crystal & case & functional & remark & negative of the energy of occupied level 13 relative to vacuum, counted from the highest, degenerate levels grouped [eV] & negative of the energy of occupied level 14 relative to vacuum, counted from the highest, degenerate levels grouped [eV] & negative of the energy of occupied level 15 relative to vacuum, counted from the highest, degenerate levels grouped [eV] & negative of the energy of occupied level 16 relative to vacuum, counted from the highest, degenerate levels grouped [eV] \\
\hline
gaseous MeCpH & name: 1-methylcyclopentadiene & G0W0@ωB97X-D3(BJ)//ωB97X-D3(BJ) & not checked against measurements & 21.5 & 22.4 & 23.8 & 26.5 \\